Task: estimate the PBEsol (partly with r2SCAN force constants) + T-matrix and Boltzmann transport result for Cu substituting for C in 4H-silicon carbide (4H polytype, quasi-cubic (k) C site, neutral, 3 unpaired electrons, 1e20 defects/cm³, 300 K, relaxation-time approximation) (remark: the same calculation in r2SCAN missed its lab check; leaves out scattering by the defect's spin or reorientation; from a small supercell, whose images affect the defect strongly).
Answer: vibrational frequency below which modes carry 50% of the phonon heat flux 2.5 THz and Λ_ph at 50% cumulative κ_ph 1300 nm